First-principles data

Crystal & Space group & Method & Remark & Formation energy [eV per atom] \\
\hline
Ga5Al2PAs6 & R3m & LDA & doubtful: it includes the strain energy of another functional's geometry & -0.36 \\
hexagonal Ta-Cr compound Ta$_{4}$Cr$_{3}$ & #191 & SevenNet-l3i5 (machine-learned potential) & - & -0.07 \\
orthorhombic Pt$_{3}$Ti$_{3}$GeSi$_{2}$ & #44 & PBEsol & - & -0.96 \\
Na2CuAsS4 & I-42m & r²SCAN+SOC & doubtful: it includes the strain energy of another functional's geometry & -0.62 \\